DFT results

crystal	symmetry	functional	magnetic moment per atom [Bohr magnetons per atom]
GaFeRh2	Fm-3m	r2SCAN meta-GGA	1.12
NH4YbP2O7	P21/c	r2SCAN meta-GGA	0.07
W2VYO8	P2/c	r2SCAN+U	0.33
EuSnAs2O8	C2/m	r2SCAN meta-GGA	0.00
In5ScLa6	P2/m	r2SCAN meta-GGA	0.00
CrW2Se4S2	Pc	r2SCAN+rVV10	0.00
TlAuPuSe3	Cmcm	r2SCAN+rVV10	0.67
VBaNa2Se4	I-42m	r2SCAN+rVV10	0.12
Fe9ZrMg2	R-3m	r2SCAN meta-GGA	1.77
BaYAl	Cmcm	r2SCAN+rVV10	0.00
Pb2IrO6	Pnnm	r2SCAN meta-GGA	0.00
Zn4CuHf5	P4/mmm	r2SCAN meta-GGA	0.00
OsTiLi4O6	C2	r2SCAN meta-GGA	0.00
PuSc2Na3Se6	C2/m	r2SCAN meta-GGA	0.42
NiPa4O10	P-1	r2SCAN+U	0.00
Zr5TiZn4	P4/mmm	r2SCAN meta-GGA	0.00
V2ScBaO8	P-3m1	r2SCAN meta-GGA	0.08
Mn3Ti3GeSi2	P-62m	r2SCAN meta-GGA	0.84
Gd3BiO3	C2/m	r2SCAN meta-GGA	0.00
W14Na5O44	P-1	r2SCAN+U	0.02
SnGaEu	P63/mmc	r2SCAN meta-GGA	0.00
MgGdCsTe3	Cmcm	r2SCAN+rVV10	0.00
CoCr(PO4)2	P21/m	r2SCAN+U	0.08
HgMnGeS3	Cmcm	r2SCAN meta-GGA	0.00
C15H11Br2MnN3	C2/c	r2SCAN+rVV10	0.00
CrKRb2I6	R-3	r2SCAN+U+rVV10	0.30
LaCuMnSe3	P21/m	r2SCAN meta-GGA	0.00
Fe6TiGe	P4/mmm	r2SCAN meta-GGA	1.66
Sn2NiY6	P-62m	r2SCAN meta-GGA	0.40
ZnY8Ge3Te4	R-3m	r2SCAN+rVV10	0.00
Na3Cr2NpSe6	C2/m	r2SCAN meta-GGA	0.83
Cr3KO8	C2/m	r2SCAN+U	0.00